Calculated properties

With r2SCAN meta-GGA, we obtain for the (112) facet of NaClF4 [I4/mcm] a surface energy σ of 0.20 J/m2.
With r2SCAN meta-GGA, we obtain for the (112) facet of MoIrSi [Pnma] a surface energy σ of 2.39 J/m2.
With r2SCAN meta-GGA, we obtain for the (10-13) facet of TiPtAl [P63/mmc] a surface energy σ of 1.74 J/m2.
Calculations on the (210) facet of TlUO3 [Pm-3m] with r2SCAN meta-GGA yield a surface energy σ of 0.92 J/m2.
Calculations on the (201) facet of KNaZn3O4 [Cm] with r2SCAN meta-GGA yield a surface energy σ of 0.66 J/m2.
With r2SCAN meta-GGA, we obtain for the (011) facet of trinickel boride (Ni3B) [Pnma] (spin polarization neglected) a surface energy σ of 2.49 J/m2.
Calculations on the (012) surface of MgSiAsP [I212121] with r²SCAN+rVV10 yield a surface energy σ of 0.94 J/m2.
Calculations on the (10-2) facet of ordered Mg0.4Cd0.6Te0.2S0.8 [P21] with r2SCAN meta-GGA yield a surface energy σ of 0.42 J/m2.
With r2SCAN meta-GGA, we obtain for the (010) facet of Ba2CaO3 [Fddd] a surface energy σ of 0.43 J/m2.
Calculations on the (110) surface of γ-CuI [F-43m] with r2SCAN meta-GGA yield a surface energy σ of 0.14 J/m2.
With r²SCAN+rVV10, we obtain for the (100) facet of ordered NdMg0.5Zn0.5AsO [P-4m2] a surface energy σ of 1.31 J/m2.
Calculations on the (010) facet of Fe3C-type Pt3Si with r2SCAN meta-GGA yield a surface energy σ of 1.66 J/m2.
Calculations on the (321) surface of CaMn3V4O12 [Im-3] with r2SCAN meta-GGA (remark: perhaps lowered by a distortion) yield a surface energy σ of 1.36 J/m2.
Calculations on the (013) surface of Co2Si [Pnma] with r2SCAN meta-GGA yield a surface energy σ of 2.08 J/m2.
With r2SCAN meta-GGA, we obtain for the (100) facet of potassium pyrosulfate (K2S2O7) [C2/c] a surface energy σ of 0.16 J/m2.
With r2SCAN meta-GGA, we obtain for the (321) facet of Sc4Ir7Ge6 [Im-3m] a surface energy σ of 2.00 J/m2.
With r2SCAN meta-GGA, we obtain for the (311) facet of murdochite-type Ni6MnO8 [Fm-3m] (remark: may be polar) a surface energy σ of 1.74 J/m2.
Calculations on the (10-11) surface of Mg15Si [P-6m2] with r2SCAN meta-GGA yield a surface energy σ of 0.68 J/m2.
Calculations on the (112) facet of ordered InAs0.5P0.5 [P-4m2] with r²SCAN+rVV10 yield a surface energy σ of 0.76 J/m2.
Calculations on the (001) surface of ThNi2 [Cmmm] (no spin) with r2SCAN meta-GGA yield a surface energy σ of 1.64 J/m2.
Calculations on the (001) facet of Mg5In3 [Fmmm] with r2SCAN meta-GGA yield a surface energy σ of 0.64 J/m2.
Calculations on the (20-21) facet of C14 TiZn2 [P63/mmc] with r2SCAN meta-GGA yield a surface energy σ of 1.75 J/m2.
With r2SCAN meta-GGA, we obtain for the (310) facet of Ca3PI3 [I4132] a surface energy σ of 0.31 J/m2.
Calculations on the (02-21) facet of Co2Ga3 [P-3m1] with r2SCAN meta-GGA yield a surface energy σ of 1.49 J/m2.
Calculations on the (111) surface of Ca3InN [Pm-3m] with r2SCAN meta-GGA yield a surface energy σ of 0.77 J/m2.
Calculations on the (0001) facet of Pr5Fe2B6 [R-3m] with r2SCAN meta-GGA yield a surface energy σ of 0.78 J/m2.
With r2SCAN meta-GGA, we obtain for the (100) facet of zinc blende cadmium sulfide a surface energy σ of 0.62 J/m2.
Calculations on the (10-10) facet of Mg14InBi [P-6m2] with r2SCAN meta-GGA yield a surface energy σ of 0.60 J/m2.
Calculations on the (0001) facet of Bi2Ge2Se5 [P-3m1] with r²SCAN+rVV10 yield a surface energy σ of 0.15 J/m2.
Calculations on the (10-11) surface of Li2Te [P63/mmc] with r2SCAN meta-GGA yield a surface energy σ of 0.15 J/m2.
With r2SCAN meta-GGA, we obtain for the (100) facet of ZrTiC [C2/m] a surface energy σ of 1.73 J/m2.
Calculations on the (11-20) facet of barium hexafluorosilicate (BaSiF6) [R-3m] with r2SCAN meta-GGA yield a surface energy σ of 0.34 J/m2.